1. hexagonal PtSSc₆Se (P6̄): DFT-PBEsol mean atomic volume 18.9 Å³/atom
2. trigonal Se₆Sn₂Zr (P3̄1m): HSE06+D3 mean atomic volume 27.0 Å³/atom
3. tetragonal Ga₄Ir₃PtSr₂ (P4̄m2), Li dopant on a Ga site (site 1 of 3), on 1 of 16 sublattice sites: DFT-PBEsol substitutional energy 1.15 eV
4. tI32-BaGe₃: MS-PBEl (remark: doubtful: it includes the strain energy of another functional's geometry) formation energy per atom -0.34 eV atom⁻¹
5. tetragonal CSi₄(101) surface (I4₁/amd), t_film = 10.4 Å: DFT-PBEsol E_vac − E_F 5.07 eV
6. hexagonal plutonium(III) chloride(0001) surface (P6₃/m), t_film = 10.4 Å: DFT-PBEsol surface energy per unit area 0.38 J/m2
7. triclinic F₁₃SSr₄Zn₃ (P1), distant dopant pair: DFT-r2SCAN theoretical width of the largest electronic gap close to E_F 3.087 eV, theoretical HOMO-LUMO gap 3.087 eV
8. triclinic B₂S₂SeTe (P1̄): HSE06+D3 ρ_calc 3.061 g cm⁻³, nearest-neighbor distance averaged over all atoms 1.883 Å, unit-cell edge length a 6.124 Å, lattice parameter b 7.035 Å, unit-cell edge length c 8.537 Å, average Se nearest-neighbor distance 1.913 Å
9. monoclinic S₆Se₂Sn₃V (Cm): r2SCAN+D3(BJ)-ATM maximum site-projected spin moment 1.079 Bohr magnetons
10. hexagonal Au₂CuSc₃Zn₃ (P6̄2m): PET-OMat-S (machine-learned potential) (remark: doubtful: it relaxed to a cell whose proportions differ from the given one's by over 8%) bulk modulus B 92 GPa
11. tetragonal As₄BeGe₂Zn(100) surface (I4̄), t_film = 8.3 Å: SOGGA theoretical E_g 0.38 eV
12. rhombohedral potassium metathioborate (R3̄c): HSE12s theoretical direct band gap 3.866 eV
13. rhombohedral HgNa₄P₂(112̄0) surface (R3̄m), t_film = 5.0 Å: HSE06@PBE theoretical E_g 1.34 eV
14. trigonal AsCaMg₂P (P3m1): PET-OMAD-S+D3(BJ) (machine-learned potential) mean atomic volume 21.0 Å³/atom
15. tetragonal O₄PbZr(110) surface (I4₁md), t_film = 9.8 Å: TASK electron affinity χ 5.69 eV
16. NbCl2BrI (Immm), S substituting for Cl, 1 in 12: HSE06+D3(BJ) theoretical width of the largest electronic gap close to E_F 1.654 eV, theoretical HOMO-LUMO gap 1.654 eV, net spin magnetic moment per cell 1 Bohr magnetons, maximum site-projected spin moment 0.549 Bohr magnetons
17. Ga₄In₂S₃Te₃, Sb dopant on a Te site (next to 1 Ga and 2 In) in a sheet, 11.1% Sb-doped: DFT-r2SCAN (remark: doubtful) E_vac − E_F 5.48 eV
18. tetragonal As₂GdNi₄(100) surface (P4₂/mnm), t_film = 7.2 Å: DFT-PBEsol nearest-neighbor distance averaged over all atoms 2.386 Å, z_max − z_min of the slab's atomic positions 6.807 Å, shortest interatomic distance d_min 2.245 Å
19. rhombohedral CaSe₂Y (R3̄m), Cl dopant on a Se site, on 1 of 14 sublattice sites: DFT (LDA) electronic DOS in a window of about ±0.4 eV centered on the Fermi energy 0.383 states/eV per atom
20. orthorhombic Al₄NiPt₃Sr₂ (C222), La dopant on a Sr site, on 1 of 6 sublattice sites: DFT-HSE06 substitutional energy -0.85 eV
21. chalcopyrite AgInS2 (I-42d), Ga substituting for Ag, 1 in 8: DFT (LDA) theoretical HOMO-LUMO gap 0.000 eV
22. trigonal F₆LiRu (P312): DFT-r2SCAN unit-cell edge length a 4.831 Å, unit-cell edge length c 4.571 Å
23. monoclinic Al₅In₃P₆Sb₂ (Cm), neutral Cu in an interstitial position, pure-element reservoirs, 48-atom supercell: PET-MAD-S 1.6 (machine-learned potential) (remark: doubtful: a label or description may not fit the structure that was computed) formation energy E_f 1.77 eV
24. tetragonal cerium orthoniobate: DFT-PBEsol net spin moment 0.17 μ_B/atom
25. cubic CoNbSi (F4̄3m), Fe dopant on a Co site, on 1 of 16 sublattice sites: DFT-r2SCAN unit-cell edge length a 5.603 Å, mean distance between the dopant and its 8 nearest neighbours 2.425 Å, atomic volume change ΔΩ/Ω_0 0.205 %
26. orthorhombic HfNb₂P(010) surface (Cmcm), t_film = 4.9 Å: DFT-PBEsol E_vac − E_F 3.77 eV
27. monoclinic Cd₃PbS₄ (Cm): DFT-PBEsol m_e* 0.37 mₑ
28. Nb3S4 (P63/m): r2SCAN+rVV10 electronic DOS in a window of about ±0.4 eV centered on the Fermi energy 0.417 states/eV per atom
29. monoclinic Cu₃Ga₃Se₂Te₄ (Cc), neutral Te-on-Se antisite defect (site 2 of 2), pure-element reservoirs, 24-atom supercell: r2SCAN+rVV10 formation energy E_f 0.45 eV
30. monoclinic Mo₂S₃Se₃Ta (Cm), free-standing 2D crystal, thickness 1 layer: r2SCAN+D3(BJ) electronic DOS in a window of about ±0.2 eV centered on the Fermi energy 0.331 states/eV per atom
31. Al2In4N5As (Cm): DFT-r2SCAN mean atomic volume 15.3 Å³/atom
32. monoclinic AuCsSeTe₂(100) surface (C2/c), t_film = 9.7 Å: DFT (LDA) theoretical E_g 0.41 eV